{"formula": "tetragonal ScZr2In", "sg": "I4/mmm", "case": "(112)-oriented surface", "xc": "DFT (PBEsol)", "E_vac − E_F [eV]": 4.00}
{"formula": "PrAg2Sn2", "sg": "I4/mmm", "case": "(103) surface", "xc": "r²SCAN+rVV10", "E_vac − E_F [eV]": 4.07}
{"formula": "ThSn2", "sg": "Cmcm", "case": "(130) surface", "xc": "r²SCAN+rVV10", "E_vac − E_F [eV]": 3.85}
{"formula": "orthorhombic NaGd4S5", "sg": "Immm", "case": "(010)-oriented surface", "xc": "DFT (r2SCAN)", "E_vac − E_F [eV]": 2.28}
{"formula": "Zr3RhO", "sg": "Cmcm", "case": "(010) surface", "xc": "r²SCAN+rVV10", "E_vac − E_F [eV]": 3.69}
{"formula": "tetragonal YbNi4P2", "sg": "P42/mnm", "case": "(211)-oriented surface, spin-restricted", "xc": "DFT (r2SCAN)", "E_vac − E_F [eV]": 4.14}
{"formula": "orthorhombic Sc5Sb4Te", "sg": "Immm", "case": "(105)-oriented surface", "xc": "r²SCAN+rVV10", "E_vac − E_F [eV]": 3.95}
{"formula": "orthorhombic ScPtAl", "sg": "Pnma", "case": "(001)-oriented surface", "xc": "DFT (r2SCAN)", "E_vac − E_F [eV]": 3.59}
{"formula": "Ta8W", "sg": "I4/mmm", "case": "(301) surface", "xc": "r²SCAN+rVV10", "E_vac − E_F [eV]": 4.94}
{"formula": "orthorhombic Ta5B6", "sg": "Cmmm", "case": "(111)-oriented surface", "xc": "DFT (r2SCAN)", "E_vac − E_F [eV]": 4.33}
{"formula": "YMg2Pd5", "sg": "I4/mmm", "case": "(116) surface", "xc": "DFT (r2SCAN)", "E_vac − E_F [eV]": 3.96}
{"formula": "tetragonal Ag5Zn4Al", "sg": "P4/mmm", "case": "(112)-oriented surface", "xc": "DFT (r2SCAN)", "E_vac − E_F [eV]": 4.33}
{"formula": "orthorhombic Zr4C3O", "sg": "Cmmm", "case": "(201)-oriented surface", "xc": "DFT (r2SCAN)", "E_vac − E_F [eV]": 2.86}
{"formula": "orthorhombic Pd5ZnAl2", "sg": "Pbam", "case": "(010)-oriented surface", "xc": "r²SCAN+rVV10", "E_vac − E_F [eV]": 4.40}
{"formula": "triclinic La2SbS5", "sg": "P-1", "case": "(001)-oriented surface", "xc": "DFT (r2SCAN)", "E_vac − E_F [eV]": 4.39}
{"formula": "monoclinic La2IrCu", "sg": "P21/m", "case": "(10-1)-oriented surface", "xc": "DFT (r2SCAN)", "E_vac − E_F [eV]": 2.83}